First-principles data

Compound, System, Functional, Remark, Result
a free-standing (010) film of 4 cation layers cut from antipolar orthorhombic (Pbca) Hf0.5Zr0.5O2, "indexed on a 10.0 × 5.2 × 5.1 Å cell, Hf and Zr in alternate planes, bare", PBEsol on r2SCAN+rVV10 geometries, not checked against measurements; it may have no barrier to the lower form; only metastable, surface energy (mean of both faces) 1.65 J/m2; energy relative to the bulk monoclinic (P21/c) phase 694.3 meV per cation; magnitude of the difference between its faces' vacuum levels 0.00 eV
freestanding (001)-oriented tetragonal HfO2 (P42/nmc) thin film with a thickness of 8 cation layers, "each surface loses 2 O per 25 Å² cell and gains 2 F per O lost, hkl referred to a 3.6 × 3.6 × 5.2 Å cell", PBEsol on r2SCAN+rVV10 geometries, not checked against measurements; it may have no barrier to the lower form; only metastable, "surface energy (mean of both faces, relative to the crystal and free HF and H2O at 0 K) -0.73 J/m2; energy relative to the bulk monoclinic (P21/c) phase and free HF and H2O at 0 K -9.1 meV per cation; energy change from the bare film (per O replaced by 2 F, taking up HF and giving off H2O, negative if favorable) -1.723 eV"